ωB97X-D3(BJ) gives gaseous SiS⁺ (doublet, cation of: silicon monosulfide) a silicon–sulfur distance of 2.056 Å.